Task: estimate the DFT (r2SCAN) result for orthorhombic Au1 Sn1 in Fddd.
Answer: Drude plasma energy ħΩ_p 8.06 eV, RMS Fermi velocity 11.1 ×10⁵ m/s, product of electrical resistivity ρ and carrier mean free path λ 9.01 ×10⁻¹⁶ Ω m², minimum unscreened plasma frequency 7.63 eV, Drude plasma energy (maximum over directions) 8.35 eV and product of resistivity and electron mean free path along the most favourable axis 8.57 ×10⁻¹⁶ Ω m²

Task: estimate the DFT (r2SCAN) result for tetragonal Cu1 Pt14 W1 in P4/mmm.
Answer: Drude plasma energy ħΩ_p 4.51 eV, RMS Fermi velocity 3.20 ×10⁵ m/s, product of electrical resistivity ρ and carrier mean free path λ 8.98 ×10⁻¹⁶ Ω m², minimum unscreened plasma frequency 3.72 eV, Drude plasma energy (maximum over directions) 4.85 eV and product of resistivity and electron mean free path along the most favourable axis 8.17 ×10⁻¹⁶ Ω m²

Q: What does DFT (r2SCAN) give for monoclinic Ba1 Mg9 Zn3 in C2/m?
A: The Drude plasma energy ħΩ_p is 4.17 eV, the RMS Fermi velocity is 6.43 ×10⁵ m/s, the product of electrical resistivity ρ and carrier mean free path λ is 20.0 ×10⁻¹⁶ Ω m², the minimum unscreened plasma frequency is 3.58 eV, the Drude plasma energy (maximum over directions) is 5.01 eV and the product of resistivity and electron mean free path along the most favourable axis is 14.9 ×10⁻¹⁶ Ω m².

Q: What does DFT (r2SCAN) give for orthorhombic Pt1 Sc1 in Cmcm?
A: The Drude plasma energy ħΩ_p is 4.27 eV, the RMS Fermi velocity is 4.78 ×10⁵ m/s, the product of electrical resistivity ρ and carrier mean free path λ is 14.2 ×10⁻¹⁶ Ω m², the minimum unscreened plasma frequency is 2.70 eV, the Drude plasma energy (maximum over directions) is 5.53 eV and the product of resistivity and electron mean free path along the most favourable axis is 9.55 ×10⁻¹⁶ Ω m².